{"compound": "I-4 ZnGa2Te4(100) on F-43m NbRuSb(100)", "method": "r2SCAN+rVV10 with HSE06 band edges", "valence band offset (ZnGa2Te4 relative to NbRuSb) [eV]": 0.45, "conduction band offset (ZnGa2Te4 relative to NbRuSb) [eV]": 0.99}
{"compound": "orthorhombic Ni3B(010) on top of hexagonal BeO(10-10)", "method": "r2SCAN+rVV10 with HSE06 band edges", "remark": "this method failed a lab check: a barrier's change between two metals on one substrate", "Ec − EF at the interface [eV]": 4.81, "EF − Ev at the interface [eV]": 4.78}
{"compound": "Pm-3m Cu3Au(100) on P2/c GdTaO4(001)", "method": "r2SCAN+rVV10 with HSE06 band edges", "remark": "this method failed a lab check: a barrier's change between two metals on one substrate; 4f levels left out", "Ec − EF at the interface [eV]": 1.08, "EF − Ev at the interface [eV]": 4.52}
{"compound": "tetragonal NbPd3(112) on top of rhombohedral ZnPtF6(01-12)", "method": "r2SCAN+rVV10 with HSE06 band edges", "remark": "this method failed a lab check: a barrier's change between two metals on one substrate", "Ec − EF at the interface [eV]": 1.60, "EF − Ev at the interface [eV]": 2.67}
{"compound": "PdGe on CdZnTe2(001)", "method": "r2SCAN with HSE06 band edges", "remark": "this method failed a lab check: a barrier's change between two contacts on one III–V crystal; this method failed a lab check: a barrier's change between two nitrides or other such compounds on Si or Ge", "Ec − EF at the interface [eV]": 0.67, "EF − Ev at the interface [eV]": 0.81}
{"compound": "crystalline TiWN2/amorphous Al2O3, with 4.5 O/nm² at the interface", "method": "r2SCAN with HSE06 band edges", "remark": "a learned potential made the glass; doubtful", "EF − Ev at the interface [eV]": 3.082}
{"compound": "Cd0.375Mg0.625S0.0625Te0.9375/Cd0.125Mg0.875Te on CdTe(001)", "method": "HSE06 + spin-orbit coupling", "conduction band offset (Cd0.125Mg0.875Te relative to Cd0.375Mg0.625S0.0625Te0.9375) [eV]": 0.315, "valence band offset (Cd0.375Mg0.625S0.0625Te0.9375 relative to Cd0.125Mg0.875Te) [eV]": 0.174, "calculated energy gap of Cd0.375Mg0.625S0.0625Te0.9375 [eV]": 2.151, "calculated energy gap of Cd0.125Mg0.875Te [eV]": 2.640}
{"compound": "film of cubic AlSb(110) on α-SrTa2O6(001)", "method": "r2SCAN+rVV10", "work of separation [J/m2]": 0.61, "shortest distance across the interface [Å]": 1.80, "interface dipole [eV]": 1.34}
{"compound": "crystalline HfVN2 on amorphous ZrO2 with 7 O/nm² between them", "method": "r2SCAN with HSE06 band edges", "remark": "a learned potential made the glass; doubtful", "EF − Ev at the interface [eV]": 3.192}
{"compound": "hexagonal MoSe2(0001) with a cubic ZnAl2O4(111) overlayer", "method": "r2SCAN+rVV10 with HSE06 band edges", "valence band offset (ZnAl2O4 relative to MoSe2) [eV]": -0.30, "conduction band offset (ZnAl2O4 relative to MoSe2) [eV]": 4.34}
{"compound": "tetragonal Co2B(110) on top of monoclinic LuTaO4(11-1)", "method": "r2SCAN+rVV10 with HSE06 band edges", "remark": "this method failed a lab check: a barrier's change between two metals on one substrate", "Ec − EF at the interface [eV]": 1.86, "EF − Ev at the interface [eV]": 3.85}
{"compound": "NbS2/WS2 monolayer contact", "method": "r2SCAN+rVV10", "unrelaxed work of separation W_sep [J/m2]": 0.310, "interlayer spacing at the contact [Å]": 3.28, "work function Φ of the contact [eV]": 6.293, "vacuum level shift on adding the 2D layer [eV]": -0.493}